Compound, Symmetry, Theory, Result
Ni2In-type ytterbium dihydride, -, r²SCAN, elastic stiffness constant C11 129 GPa; elastic stiffness constant C12 65.9 GPa; elastic stiffness constant C13 29.1 GPa; elastic stiffness constant C33 96.8 GPa; elastic stiffness constant C44 51.5 GPa
SrV3(BO3)4, No. 1, r²SCAN+U, elastic stiffness constant C11 375 GPa; elastic stiffness constant C12 124 GPa; elastic stiffness constant C13 117 GPa; elastic stiffness constant C22 303 GPa; elastic stiffness constant C23 100 GPa; elastic stiffness constant C33 257 GPa